DFT results

formula	space group	case	functional	¹⁷O Fermi contact term [MHz]	A_dip(¹⁷O) (A∥ = A_iso + 2A_dip) [MHz]	oxygen-17 quadrupole coupling constant (QCC) [MHz]	spin density integrated over the atom's Voronoi cell [electrons]
monoclinic HfO2	No. 14	silver on the hafnium site (Ag_Hf), charge +2, spin 1/2, about C1 symmetry, nucleus: O with 1 Ag at 2.10 Å and 3 Hf at 2.23 to 2.50 Å, 2.56 Å from the atom with the most spin	DD-PBE0 on HSE06 geometries	-14.3	-10.6	-7.70	0.077